Calculated properties

PBEsol gives the band of the C-H stretch of CH3 bonded to N (the 3rd highest in wavenumber of 3 such; one mode per cell) at the reacting site after the step SiMe3(NMe2) → SiMe3* + NMe2* on bare monoclinic HfO₂ (1̄11) slab (1.3 nm² cell) (remark: not checked against measurements; the product may have lower forms; rough, from few k-points) an in-plane IR intensity per cell (x + y) of 32 km/mol.
r2SCAN+rVV10 gives the band of the Si-O stretch of OH bonded to Si (mixed with the Si-O stretch of O bonded to Hf and Si; motion of the slab's own bonds; 2 modes per cell) at the reacting site after the step O-H* + O-Hf(C5H5)(NMe2)2* → (O)2Hf(C5H5)(NMe2)* + HNMe2 (earlier: HfCp(NMe2)3 binds at O-H and loses NMe2 as HNMe2) on amorphous SiO2 with 4.1 OH per nm² (1.5 nm² cell) (remark: not checked against measurements; one small patch, and a learned potential made the glass; the product may have lower forms) an IR band intensity per simulation cell (electric field along the surface normal) of 4.7 km/mol.
r2SCAN+rVV10 gives the band of the scissor of SiH2 bonded to Cl and Ge (one mode per cell) at the reacting site after the step SiH2Cl2(g) → SiH2Cl* + Cl* (at the two atoms of one dimer (bare Si and bare Ge)) on otherwise H-covered Si(001)-2×1 (2.4 nm² cell) (remark: not checked against measurements; this method's intensities are noisy on Si and Ge, and weak ones by twofold or more; the product may have lower forms) an IR band intensity per simulation cell (electric field along the surface normal) of 1.4 km/mol.
rev-vdW-DF2 predicts that the band of the S-H stretch of SH bonded to Ge (one mode per cell) at the reacting site after the step H2S(g) → SH* + H* (at two bonded surface atoms (bare Ge and bare Ge)) on otherwise H-covered Ge(110) (1.4 nm² cell) (remark: not checked against measurements; the product may have lower forms) has an IR band intensity per simulation cell (electric field along the surface normal) of 0.2 km/mol.
rev-vdW-DF2 predicts that the band of the antisymmetric N-C stretch of CH3 bonded to N (mixed with the skeletal bend at Si bonded to C and three N; 2 modes per cell) at the reacting site after the step N-H* + SiMe2(NMe2)2 → N-SiMe(NMe2)2* + CH4 on β-Si3N4(0001) with 6.0 NH2 and 6.0 NH per nm² (1.5 nm² cell) (remark: not checked against measurements; the product may have lower forms) has an IR band intensity per simulation cell (electric field along the surface normal) of 33 km/mol.
rev-vdW-DF2 predicts that the band of the symmetric N-C stretch of CH3 bonded to N (mixed with the rock of CH3 bonded to N; 3 modes per cell) at the reacting site after the step N-H* + Hf(NMe2)4 → N-Hf(NMe2)3* + HNMe2 on AlN(101̄0) with all Al on-top sites singly occupied by NH₂ and all N on-top sites by H (0.9 nm² cell) (remark: not checked against measurements; the product may have lower forms) has an IR band intensity per simulation cell (electric field along the surface normal) of 70 km/mol.
r2SCAN+rVV10 predicts that the band of the antisymmetric Si-C stretch of CH3 bonded to Si (mixed with the rock of CH3 bonded to Si; 2 modes per cell) at the reacting site after the step Si-H* + SiMe3(NMe2) → Si-SiMe3* + HNMe2 on 4H-SiC(0001), with one H on each top Si atom (1.0 nm² cell) (remark: not checked against measurements; the product may have lower forms) has an IR band intensity per simulation cell (electric field along the surface normal) of 0.0 km/mol.
PBEsol predicts that the band of the symmetric Si-N stretch of NH bonded to two Si (one mode per cell) on a-Si₂N₂O with 1.7 NH₂, 3.4 OH and 3.4 NH surface sites per nm² (1.2 nm² cell) (remark: not checked against measurements; one small patch, and a learned potential made the glass; less sure, as it couples to atoms that were held; rough, from few k-points) has an in-plane IR intensity per cell (x + y) of 4.6 km/mol.
PBEsol gives the band of the N-N stretch of NH2 bonded to N and Ru (mixed with the skeletal bend at Ru bonded to N and 9 Ru; one mode per cell) at the reacting site after the step N2H4 → NHNH2* + H* (N2H4 dissociates at a bond to H) on uncovered (0001) face of ruthenium (1.0 nm² cell) (remark: not checked against measurements; the product may have lower forms) an IR band intensity per simulation cell (electric field along the surface normal) of 6.7 km/mol.
rev-vdW-DF2 gives the band of the bend of OH bonded to two Al (the 4th highest in wavenumber of 4 such; one mode per cell) at the reacting site after the step O-H* + MoOCl4 → O-MoOCl3* + HCl on hydroxylated α-Al₂O₃(0001) with a bridging OH density of 15.3 nm⁻² (1.4 nm² cell) (remark: not checked against measurements; the product may have lower forms; less sure, as it couples to atoms that were held) an IR band intensity per simulation cell (electric field along the surface normal) of 5.5 km/mol.